Computed values

non-crystalline Ga-Zn oxide of metal composition Ga:Zn = 2:1, O atom (bonded to 1 Ga and 2 Zn; 3.83 Å from the defect) at interstitial H (charge -1; as a hydroxyl; nearest metals Ga at 2.4 Å, Zn at 2.7 Å, Ga at 2.7 Å, Ga at 3.0 Å and Zn at 3.1 Å) / r2SCAN (remark: such values missed their lab check; a learned potential made the glass; metals trap two of the electrons; the sign means little, as η is near 1) / quadrupole coupling C_Q of ¹⁷O: -4.73 MHz / field-gradient asymmetry η: 0.91
amorphous In-Zn oxide (In:Zn = 1:3), O atom (bonded to 1 In and 3 Zn; 3.52 Å from the defect) at an O vacancy with one H 3.5 Å away (charge -1; as H on metal; the missing O was bonded to 1 In and 3 Zn; the metals nearest to the vacant site are Zn at 1.5 Å, Zn at 2.0 Å, Zn at 2.1 Å, In at 2.1 Å and In at 3.5 Å) / LAK on r2SCAN geometries (remark: such values missed their lab check; a learned potential made the glass; it may ionize in a larger cell; metals trap two of the electrons, and in HSE06 such forms are almost never as stable as charge +1) / quadrupole coupling C_Q of ¹⁷O: -1.16 MHz
non-crystalline In-Ga oxide of metal composition In:Ga = 1:5, O atom (bonded to 3 Ga; 3.49 Å from the defect) at an O vacancy (charge 0; the missing O was bonded to 3 Ga; nearest metals Ga at 1.5 Å, Ga at 1.6 Å, Ga at 2.1 Å, Ga at 3.3 Å and Ga at 3.4 Å) / HSE06 on r2SCAN geometries (remark: such values missed their lab check; a learned potential made the glass) / quadrupole coupling C_Q of ¹⁷O: 5.03 MHz
non-crystalline Ga-Zn oxide of metal composition Ga:Zn = 5:1, O atom (bonded to 2 Ga; to 3 Ga without the defect; 1.83 Å from the defect) at interstitial H (charge +1; as a hydroxyl; nearest metals Ga at 2.4 Å, Ga at 2.5 Å, Ga at 2.7 Å, Ga at 3.1 Å and Ga at 3.4 Å) / r2SCAN (remark: such values missed their lab check; a learned potential made the glass; includes a lasting rearrangement of the glass; the sign means little, as η is near 1) / quadrupole coupling C_Q of ¹⁷O: -5.16 MHz / field-gradient asymmetry η: 0.91
amorphous Ga-Zn oxide (Ga:Zn = 1:1), O atom (bonded to 1 Ga and 2 Zn; 3.44 Å from the defect) at an O vacancy with one H 3.9 Å away (charge -1; as H on metal; the missing O was bonded to 3 Ga; the metals nearest to the vacant site are Ga at 1.3 Å, Ga at 1.5 Å, Zn at 1.8 Å, Zn at 3.2 Å and Zn at 3.3 Å) / LAK on r2SCAN geometries (remark: such values missed their lab check; a learned potential made the glass; metals trap two of the electrons) / quadrupole coupling C_Q of ¹⁷O: 4.78 MHz
non-crystalline In-Zn oxide of metal composition In:Zn = 2:1, O atom (bonded to 3 In at 2.07 to 2.21 Å), defect-free quenched configuration #6 / r2SCAN (remark: such values missed their lab check; a learned potential made the glass) / quadrupole coupling C_Q of ¹⁷O: 5.04 MHz / field-gradient asymmetry η: 0.48
amorphous In-Ga-Zn oxide (In:Ga:Zn = 3:2:1), O atom (bonded to 3 In and 1 Ga at 2.10 to 2.18 Å), defect-free, quenched sample 3 / r2SCAN (remark: such values missed their lab check; a learned potential made the glass) / quadrupole coupling C_Q of ¹⁷O: 1.83 MHz / field-gradient asymmetry η: 0.16
amorphous mixed oxide of indium, gallium and zinc in the atomic proportions 2:1:3, O atom (bonded to 1 In and 2 Ga at 1.82 to 2.15 Å), defect-free quenched configuration #6 / r2SCAN (remark: such values missed their lab check; a learned potential made the glass; the sign means little, as η is near 1) / quadrupole coupling C_Q of ¹⁷O: 4.59 MHz / field-gradient asymmetry η: 0.96
amorphous In-Zn oxide (In:Zn = 1:2), O atom (of a hydroxyl; neighbours Zn at 1.98 Å (which has 4 O), Zn at 2.07 Å (4 O), Zn at 2.08 Å (4 O); H at 1.003 Å; 1.0 Å from the defect) at interstitial H (charge -1; as a hydroxyl; nearest metals Zn at 2.2 Å, Zn at 2.4 Å, Zn at 2.5 Å, Zn at 2.5 Å and Zn at 2.6 Å) / r2SCAN (remark: such values missed their lab check; a learned potential made the glass; it may ionize in a larger cell; metals trap two of the electrons, and in HSE06 such forms are almost never as stable as charge +1; includes a lasting rearrangement of the glass) / quadrupole coupling C_Q of ¹⁷O: -3.67 MHz / field-gradient asymmetry η: 0.16
non-crystalline In-Zn oxide of metal composition In:Zn = 5:1, O atom (bonded to 4 In; 2.71 Å from the defect) at an O vacancy holding two H (charge 0; as two H on metals; the missing O was bonded to 3 In; nearest metals In at 1.8 Å, In at 2.3 Å, In at 2.4 Å, In at 3.1 Å and In at 3.3 Å) / HSE06 on r2SCAN geometries (remark: such values missed their lab check; a learned potential made the glass) / quadrupole coupling C_Q of ¹⁷O: 2.69 MHz
amorphous Ga2O3, O atom (bonded to 3 Ga; 2.80 Å from the defect) at interstitial H (charge -1; as H on metal; nearest metals Ga at 1.6 Å, Ga at 1.8 Å, Ga at 2.8 Å, Ga at 2.8 Å and Ga at 3.0 Å) / HSE06 on r2SCAN geometries (remark: such values missed their lab check; a learned potential made the glass; usually not the lowest form at this charge; includes a lasting rearrangement of the glass) / quadrupole coupling C_Q of ¹⁷O: 5.08 MHz
amorphous mixed oxide of indium, gallium and zinc in the atomic proportions 1:2:1, O atom (bonded to 1 In, 1 Ga and 1 Zn; 3.92 Å from the defect) at an O vacancy with one H 3.9 Å away (charge -1; as H on metal; the missing O was bonded to 1 In and 2 Ga; the metals nearest to the vacant site are In at 1.4 Å, Ga at 1.7 Å, Zn at 2.2 Å, Ga at 2.8 Å and Zn at 3.6 Å) / r2SCAN (remark: such values missed their lab check; a learned potential made the glass; metals trap two of the electrons, and in HSE06 such forms are almost never as stable as charge +1; the sign means little, as η is near 1) / quadrupole coupling C_Q of ¹⁷O: -3.29 MHz / field-gradient asymmetry η: 0.91